Simulation summary

CuCo2Al3 in I4/mmm, +6.75% shear strain between [100] and [001] by GGA-PBEsol -> density of states within about 0.4 eV of the Fermi energy 0.508 states/eV per atom, strain-induced change in total energy 22.66 meV per atom, shear stress component 9.115 GPa
In<sub>2</sub>B<sub>3</sub>AsSb<sub>4</sub> in #160 by PET-OMat-S (machine-learned potential) -> E<sub>form</sub> 0.36 eV per atom
CuNiO<sub>2</sub> in #98, +2% biaxial strain in the (100) plane by HSE06 -> density of states within about 0.2 eV of the Fermi energy 0.335 states/eV per atom, strain-induced change in total energy 4.846 meV per atom, average in-plane stress (σ<sub>xx</sub> + σ<sub>yy</sub>)/2 (tensile > 0) 4.073 GPa
MnV<sub>2</sub>B<sub>4</sub> in #71, on the lattice of MnFe2B4 by HSE06 -> density of states within about 0.2 eV of the Fermi energy 0.232 states/eV per atom, spin polarization around the Fermi energy -2.21 %, maximum atom-resolved spin moment 2.648 μ_B